DFT-HSE06 gives a substitutional Li impurity at the Ca site in orthorhombic Ca2VO4Cl (Pbcm, No. 57) (4d position, fractional coordinates 0.36, 0.53, 0.25) (remark: further charges may be stable) a (0/-) level relative to the valence band maximum of 0.81 eV and a (0/-) level's depth below the conduction band minimum of 4.12 eV. r2SCAN+rVV10 with HSE06 band edges predicts that a substitutional vanadium impurity at the Ge site in orthorhombic ordered GeSe0.5S0.5 (Pmc21, No. 26) (2b position, fractional coordinates 0.5, 0.36, 0.25) (remark: further charges may be stable) has a (+/0) level relative to the valence band maximum of 0.15 eV, a (+/0) level's depth below the conduction band minimum of 1.41 eV, a (0/2-) level relative to the valence band maximum of 1.31 eV and a (0/2-) level's depth below the conduction band minimum of 0.24 eV. DFT-HSE06 predicts that Zn vacancy in Sr2ZnP2 (Ibam) has a (-/2-) level relative to the valence band maximum of 0.10 eV and a (-/2-) level's depth below the conduction band minimum of 1.30 eV. DD-RSH-CAM gives the Na self-interstitial in triclinic sodium metaphosphate (NaPO3) (P-1, No. 2) (remark: further charges may be stable) a (+/0) level relative to the valence band maximum of 9.12 eV and a (+/0) level's depth below the conduction band minimum of 1.31 eV. DFT-HSE06 predicts that As on Si's site next to F on O's site in α-quartz SiO2 (P3221) has a (2+/0) level relative to the valence band maximum of 1.78 eV, a (2+/0) level's depth below the conduction band minimum of 6.00 eV, a (0/2-) level relative to the valence band maximum of 6.97 eV and a (0/2-) level's depth below the conduction band minimum of 0.82 eV. r2SCAN+rVV10 with HSE06 band edges gives a Zn-site vacancy in trigonal ordered Cd0.5Zn0.5Te (P3m1, No. 156) a (0/-) level relative to the valence band maximum of 0.17 eV, a (0/-) level's depth below the conduction band minimum of 1.52 eV, a (-/2-) level relative to the valence band maximum of 0.30 eV and a (-/2-) level's depth below the conduction band minimum of 1.39 eV. DD-RSH-CAM predicts that Li on Sr's site in SrSi7P10 (P1) has a (+/0) level relative to the valence band maximum of 0.29 eV, a (+/0) level's depth below the conduction band minimum of 1.07 eV, a (0/-) level relative to the valence band maximum of 0.49 eV and a (0/-) level's depth below the conduction band minimum of 0.87 eV. DFT-HSE06 gives the complex formed by a substitutional Hf impurity at the In site and a Ga-site vacancy in monoclinic IGZO (InGaZnO4) (P2/m, No. 10) (chemically ordered alloy) (remark: the host may rearrange around Hf_In–v_Ga(+1); Hf_In–v_Ga can rearrange into a lower defect) a (+/-) level relative to the valence band maximum of 1.30 eV and a (+/-) level's depth below the conduction band minimum of 1.69 eV. DFT-HSE06 predicts that the O self-interstitial in tetragonal strontium tungstate (SrWO4) (P4/nbm, No. 125) has a (2+/+) level relative to the valence band maximum of 0.50 eV, a (2+/+) level's depth below the conduction band minimum of 4.84 eV, a (+/0) level relative to the valence band maximum of 1.34 eV, a (+/0) level's depth below the conduction band minimum of 4.00 eV, a (0/2-) level relative to the valence band maximum of 2.84 eV and a (0/2-) level's depth below the conduction band minimum of 2.50 eV. DFT-r2SCAN gives the complex formed by a substitutional La impurity at the Zr site and a substitutional Ti impurity at the Zr site in baddeleyite (zirconium oxide) a (0/-) level relative to the valence band maximum of 0.41 eV and a (-/2-) level relative to the valence band maximum of 3.68 eV. r2SCAN with HSE06 band edges predicts that a substitutional Ga impurity at the Ti site in RTP (rubidium titanyl phosphate) (Wyckoff site 4a, x = 0.25, y = 0.76, z = 0.82) has a (+/0) level relative to the valence band maximum of 0.91 eV, a (+/0) level's depth below the conduction band minimum of 3.88 eV, a (0/-) level relative to the valence band maximum of 1.30 eV and a (0/-) level's depth below the conduction band minimum of 3.49 eV. r2SCAN with HSE06 band edges predicts that P on Si's site in LiSi2N3 (Cmc21) (remark: further charges may be stable) has a (+/-) level relative to the valence band maximum of 4.70 eV, a (+/-) level's depth below the conduction band minimum of 1.81 eV, a (-/3-) level relative to the valence band maximum of 5.58 eV and a (-/3-) level's depth below the conduction band minimum of 0.93 eV. DFT-HSE06 predicts that a substitutional La impurity at the Sr site in cubic strontium cobalt tantalum oxide Sr2CoTaO6 (Fm-3m, No. 225) (remark: further charges may be stable) has a (+/0) level relative to the valence band maximum of 2.99 eV and a (+/0) level's depth below the conduction band minimum of 0.99 eV. r2SCAN with HSE06 band edges predicts that a substitutional Ti impurity at the Al site in α-calcium pentafluoroaluminate has a (+/0) level relative to the valence band maximum of 4.92 eV, a (+/0) level's depth below the conduction band minimum of 4.71 eV, a (0/-) level relative to the valence band maximum of 8.29 eV and a (0/-) level's depth below the conduction band minimum of 1.35 eV. DFT-HSE06 gives a substitutional N impurity at the Se site in monoclinic indium monoselenide a (+/0) level relative to the valence band maximum of 0.09 eV, a (+/0) level's depth below the conduction band minimum of 1.48 eV, a (0/-) level relative to the valence band maximum of 0.43 eV and a (0/-) level's depth below the conduction band minimum of 1.14 eV. DD-RSH-CAM predicts that an O-site vacancy in monoclinic Zn2MoO4(TeO3) (P21, No. 4) (Wyckoff site 2a, x = 0.25, y = 0.99, z = 0.05) (remark: further charges may be stable) has a (2+/0) level relative to the valence band maximum of 3.68 eV, a (2+/0) level's depth below the conduction band minimum of 2.49 eV, a (0/2-) level relative to the valence band maximum of 5.66 eV and a (0/2-) level's depth below the conduction band minimum of 0.50 eV.